a superlattice built from repeated rutile TiO2/ZrO2 (101) bilayers (layer thicknesses of 3 and 1 cation planes, stress-free P21/c structure, axes labeled as in ideal rutile) was studied in PBEsol on r2SCAN+rVV10 geometries (remark: not checked against measurements; the rutile cell can't hold a distortion that may lower it), where its average BEC of O along a equals -2.95 e, its ⟨Z*bb⟩ of O equals -3.05 e and its average c-axis Born charge of oxygen equals -3.58 e.
Within PBEsol on r2SCAN+rVV10 geometries, the anatase polymorph of TiO2 with 4 Zn and 8 Sb incorporated substitutionally at Ti sites for every 12 formula units (energetically most favorable arrangement found, no external stress, Cm space group, axes of the anatase parent cell with a ≤ b) (remark: not checked against measurements) is found to have an average BEC of O along a of -2.05 e, a ⟨Z*bb⟩ of O of -1.98 e and an average c-axis Born charge of oxygen of -1.95 e.
rutile TiO2 with 4 Sb for Ti and 1 Ti vacancy in 12 formula units (lowest arrangement found, stress-free, space group Pmm2, the ideal rutile cell's axes a ≤ b) was studied in PBEsol on r2SCAN+rVV10 geometries (remark: not checked against measurements; the rutile cell can't hold a distortion that may lower it), where its average BEC of O along a equals -2.49 e, its ⟨Z*bb⟩ of O equals -2.49 e and its average c-axis Born charge of oxygen equals -2.81 e.
Within PBEsol on r2SCAN+rVV10 geometries, rutile TiO2 with 1 W for Ti and 2 N for O in 16 formula units (lowest arrangement found, stress-free, space group Fmm2, the ideal rutile cell's axes a ≤ b) (remark: not checked against measurements) is found to have an average BEC of O along a of -3.16 e, a ⟨Z*bb⟩ of O of -3.16 e, an average c-axis Born charge of oxygen of -3.79 e, an average BEC of N along a of -3.28 e, a ⟨Z*bb⟩ of N of -3.28 e and an average c-axis Born charge of nitrogen of -3.48 e.
Within PBEsol on r2SCAN+rVV10 geometries, TiO2 in the anatase structure with 1 Ti vacancy accompanying 2 Ti-site W per 16 formula units (minimum-energy configuration among those examined, symmetry C2, at zero applied stress, ideal anatase axes ordered a ≤ b) (remark: not checked against measurements) is found to have an average BEC of O along a of -3.07 e, a ⟨Z*bb⟩ of O of -3.07 e and an average c-axis Born charge of oxygen of -2.66 e.